Task: estimate the DFT (r2SCAN) result for ZrN (zirconium nitride) (Fm-3m, cubic) (tensile axis [100], superimposed isotropic tension held at 2 GPa, remaining stresses relaxed, with the hydrostatically expanded crystal as the stress and strain reference) (remark: past the first instability in r2SCAN).
Answer: true stress at 10% tensile strain 27.8 GPa, true stress at 12.5% tensile strain 28.5 GPa and true stress at 15% tensile strain 27.7 GPa

Q: What does r²SCAN+rVV10 give for the CsCl-type IrAl(110) / one sheet of graphene / CsCl-type IrAl(110) junction (layers from the bottom up, 4:10:4 surface unit cells, at most 1.4% strain, close-packed rows turned 6° then 6° layer by layer, zigzag rows for the sheet) (remark: an idealized interface)?
A: The interlayer spacing (between the graphene and the upper IrAl) is 3.57 Å, the shortest C-Al distance (between the graphene and the upper IrAl) is 3.49 Å and the shortest C-Ir distance (between the graphene and the upper IrAl) is 3.69 Å.

Task: estimate the r²SCAN molecular dynamics result for the recoil ejection of SiO(CH3) from the surface of α-cristobalite SiO2(101) with 4.9 OCH3 per nm² (kick along the outward normal to the group SiO(CH3) as a whole, which has 3 Si-O bonds to the surface and whose Si lies 3.33 Å below the highest atom, 1.63 nm² cell at 0 K, one trajectory after a recoil of 31.68 eV).
Answer: SiO(CH3) displacement along the outward normal at t = 49.55 fs 3.54 angstrom, SiO(CH3) displacement along the outward normal at t = 58.26 fs 4 angstrom, SiO(CH3) displacement along the outward normal at t = 67.58 fs 4.51 angstrom and SiO(CH3) displacement along the outward normal at t = 77.88 fs 5.04 angstrom

Task: estimate the DFT (r2SCAN) result for Cu on Ga's site next to Si on Ga's site in zinc-blende GaAs (F-43m) (in its lowest form at each charge).
Answer: lowest principal elastic dipole moment at charge 0 (positive sign: defect expands the lattice) -7.8 eV, P_2 (q = 0), elastic dipole tensor eigenvalue with P_1 ≤ P_2 ≤ P_3 (positive for expansion) -2.5 eV and largest principal value of the elastic dipole tensor in charge state 0 (positive for lattice expansion) -1.4 eV

Task: estimate the DFT (r2SCAN) result for an O atom (bonded to 1 In and 3 Zn at 1.91 to 2.26 Å) in amorphous indium zinc oxide with an atomic In:Zn ratio of 5:1 (pristine, quenched model 3) (remark: such values missed their lab check; a learned potential made the glass).
Answer: ¹⁷O C_Q -2.78 MHz and EFG asymmetry parameter η 0.66

Task: estimate the transition-state theory on PBEsol result for a Nb adatom on Rh(111) (remark: the same calculation in r2SCAN+rVV10 missed its lab check on barriers).
Answer: surface-diffusion hop rate per path, lowest-barrier direction, 25 °C 680000 s⁻¹, surface-diffusion hop rate per path, lowest-barrier direction, 100 °C 1.5e+07 s⁻¹, surface-diffusion hop rate per path, lowest-barrier direction, 250 °C 4.8e+08 s⁻¹ and surface-diffusion hop rate per path, lowest-barrier direction, 400 °C 3.3e+09 s⁻¹

Q: What does r²SCAN+rVV10 give for a Pca2_1 ZrO2 (001) slab in vacuum (8 cation layers) (polarization along c, 1 F⁻ adsorbed on the positive surface and 1 O replaced by F on the negative surface per 27 Å² cell) (remark: not checked against measurements; rough, as the bare film leaves this phase)?
A: The energy change ΔE on adding charges to the faces of the bare film by uptake of HF and loss of H2O (per pair, negative when favoured) is -1.649 eV.

Q: What does transition-state theory on r²SCAN+rVV10 give for the etch step (*Ge)2(*GeH)Ge• + CF4(g) → (*Ge)2(*GeH)GeF + CF3(g) (the dangling bond taking F from CF4) on Ge(100)-(2×1), with one H on each dimer atom (1.28 nm² cell) (remark: this method missed its lab check on barriers; semilocal DFT tends to lower or remove radicals' barriers)?
A: The base-10 logarithm of the reaction rate in s⁻¹ per unoccupied site, starting from the gaseous reactant at 1 Torr and 25 °C is -19.4, the base-10 logarithm of the reaction rate in s⁻¹ per unoccupied site, starting from the gaseous reactant at 1 Torr and 250 °C is -9.5, the base-10 logarithm of the reaction rate in s⁻¹ per unoccupied site, starting from the gaseous reactant at 1 Torr and 600 °C is -3.9, the log10 of the elementary-step rate constant in s⁻¹ from the adsorbed state at T = 25 °C is -12.2 and the log10 of the elementary-step rate constant in s⁻¹ from the adsorbed state at T = 250 °C is -1.3.

Task: estimate the DD-PBE0 on HSE06 geometries result for the N_{O}–Hf_{Ge} complex in hexagonal germanium dioxide (charge +1, spin 1, about C1 symmetry, nucleus: N with 1 Ge at 1.90 Å and 1 Hf at 2.35 Å, part of the defect and with the most spin).
Answer: isotropic hyperfine parameter A_iso of ¹⁴N 25.6 MHz, axial part b of the ¹⁴N hyperfine interaction (A∥ = a_iso + 2b) -22.3 MHz, ¹⁴N nuclear quadrupole coupling constant -3.80 MHz and site spin magnetisation (Voronoi-cell integration) 1.891 electrons

Task: estimate the HSE06+rVV10 on r²SCAN+rVV10 geometries result for Sn single atom on defective free-standing 1H-MoTe2 monolayer with one missing Mo atom (relaxed adsorbed position, 62 atoms per periodic cell of the sheet).
Answer: HOMO energy relative to the vacuum level on the atom's side -5.10 eV and LUMO energy relative to the vacuum level on the atom's side -4.36 eV

Q: What does rev-vdW-DF2 give for an ordered monolayer of the alkyne C20H38 (R-C≡CH → RCC* + ½ H2, R = octadecyl) on clean tantalum (110) surface (1-molecule cell, 4.35 molecules/nm²) (remark: this kind of calculation missed its lab check; such tilts were far too large)?
A: The tail tilt angle θ from the surface normal is 38 °.

Task: estimate the r²SCAN on HSE06 geometries result for the Ca_{Al}–C_{Al} complex in α-alumina (charge +1, spin 1/2, about C1 symmetry, nucleus: Al with 6 O at 1.83 to 1.97 Å, 1.83 Å from the atom with the most spin) (remark: a lower, rearranged state exists).
Answer: ²⁷Al quadrupolar coupling constant -6.09 MHz and site spin magnetisation (Voronoi-cell integration) -0.006 electrons

Task: estimate the r²SCAN on r²SCAN+rVV10 geometries result for Nb-doped 2H-MoS2 (P63/mmc) with 3.12% of Mo sites substituted (5.8×10²⁰ cm⁻³) (bulk layered host at its undoped r2SCAN+rVV10 lattice constants, regularly spaced neutral dopants, without spin-orbit effects) (remark: not checked against measurements).
Answer: doping-induced valence band edge shift (aligned at the host cores) 0.058 eV, retained spectral weight at the valence band maximum (VBM) 97 %, niobium character of the valence band edge 2.4 %, E_C(doped) − E_C(undoped) with the host cores aligned 0.026 eV, Bloch spectral weight of the CB edge 97 % and Nb contribution to the conduction band minimum 0.4 %

Q: What does rev-vdW-DF2 give for inward hopping of F at the Si termination of PtSi(011) (cell convention b < a < c, the least tightly bound atom in a 5.1 F/nm² overlayer (4 per cell), the others kept adsorbed, most stable site on the surface → most stable site with depth d ≤ 2.37 Å) (remark: not checked against measurements; the saddle leads to a state with a displaced host atom)?
A: The overall classical barrier height (ZPE excluded) is 4.85 eV, the ΔE_ZPE (transition state minus initial state) is 0 eV and the rate prefactor ν at 300 °C is 8.6e+11 s⁻¹.

Task: estimate the r²SCAN+rVV10//rev-vdW-DF2 result for the reaction Al(CH3CH(CH2)CH3)3* → Al(CH3CH(CH2)CH3)2* + CH3CH(CH2)CH3* on Al/Sc-terminated Al3Sc(111) precovered with 6.9 Cl per nm² (2.03 nm² cell) (remark: the same calculation in rev-vdW-DF2 missed its lab check on clean surfaces' barriers; the layer rearranges into a higher form than its reference, and a lower one may exist).
Answer: E_a from the adsorbed reactant 0.90 eV

Q: What does HSE06 on r²SCAN geometries give for wurtzite CdS, space group P6₃mc (No. 186), doped with I at 2.78% of the S sites (5.5×10^20 cm^-3) (neutral dopant repeated periodically, cell clamped at the dopant-free r2SCAN+rVV10 lattice, SO coupling ignored) (remark: this method missed its lab check)?
A: The calculated change in E_g with doping (host-like valence edge to host-like conduction edge) is -0.055 eV.